Computed values

| formula | space group | system | theory | remark | result |
|---|---|---|---|---|---|
| tetragonal Ti₃NbRu₄(110) | P4/mmm, tetragonal | 6.5 Å thick film | HSE06 hybrid DFT | - | mean density of states in a window of roughly ±0.2 eV centred on E_F 0.513 states/eV per atom |
| rhombohedral BaAu₃Si(112̄0) | R3m, rhombohedral | 6.8 Å thick film | r2SCAN meta-GGA | doubtful: the cells may differ in a second way, such as a distortion that only some of them made, so their differences needn't come from the stated change | mean density of states in a window of roughly ±0.2 eV centred on E_F 0.650 states/eV per atom |
| trigonal HfTaN₂(101̄0) | P3̄m1, trigonal | 7.7 Å thick film | HSE06 hybrid DFT | - | mean density of states in a window of roughly ±0.2 eV centred on E_F 0.414 states/eV per atom |
| rhombohedral Ag₂Cu₅ | R3̄m, rhombohedral | - | vdW-DF2 | - | mean density of states in a window of roughly ±0.2 eV centred on E_F 0.279 states/eV per atom |
| trigonal Co₃AgCu₂ | P3m1, trigonal | - | HSE06 hybrid DFT | - | mean density of states in a window of roughly ±0.2 eV centred on E_F 0.346 states/eV per atom; spin polarization near E_F -39.35 %; maximum atom-resolved spin moment 2.147 μ_B |
| Ni₂InSn₂ | - | (100)-cut slab, ~9 Å thick ({100} of the parent tetragonal lattice), outermost Sn replaced by Bi | v2-sregTM | doubtful | mean density of states in a window of roughly ±0.2 eV centred on E_F 0.508 states/eV per atom |
| tetragonal BaAuIn₃(100) | I4mm, tetragonal | 9.5 Å thick film | v2-sregTM | - | mean density of states in a window of roughly ±0.2 eV centred on E_F 0.625 states/eV per atom |
| monoclinic RuCu₅(100) | C2/m, monoclinic | 11.5 Å thick film | HSE06 hybrid DFT | - | mean density of states in a window of roughly ±0.2 eV centred on E_F 0.274 states/eV per atom |
| cubic Y₆In₂C(111) | Fm3̄m, cubic | 5.6 Å thick film | r2SCAN meta-GGA | - | mean density of states in a window of roughly ±0.2 eV centred on E_F 1.258 states/eV per atom |
| HfNb₆Mo₂ | - | (001)-cut slab, film thickness ~9 Å, plane indexed on the ordered lattice | HSE06 hybrid DFT | - | mean density of states in a window of roughly ±0.2 eV centred on E_F 0.673 states/eV per atom |
| SrCd2 | Imma | - | WC | - | mean density of states in a window of roughly ±0.2 eV centred on E_F 0.670 states/eV per atom |
| tetragonal CaLaCo₄P₄(101) | P4/mmm, tetragonal | 10.6 Å thick film | vdW-DF-C09 | - | mean density of states in a window of roughly ±0.2 eV centred on E_F 0.757 states/eV per atom; spin polarization near E_F 6.82 %; maximum atom-resolved spin moment 0.181 μ_B |
| HfZrRuRh | F-43m | - | r2SCAN meta-GGA | - | mean density of states in a window of roughly ±0.2 eV centred on E_F 0.740 states/eV per atom |
| hexagonal WNi₃ | P6₃/mmc, hexagonal | - | DFT-LDA | - | mean density of states in a window of roughly ±0.2 eV centred on E_F 0.956 states/eV per atom |
| ScZr4N5 | - | (110) film, about 10 Å thick ({210} on the underlying cubic axes), with C for the outermost N | rev-vdW-DF2 | - | mean density of states in a window of roughly ±0.2 eV centred on E_F 0.281 states/eV per atom |
| tetragonal Ir₂Ni(001) | I4/mmm, tetragonal | 16.2 Å thick film | DFT (PBEsol) | - | mean density of states in a window of roughly ±0.2 eV centred on E_F 1.435 states/eV per atom |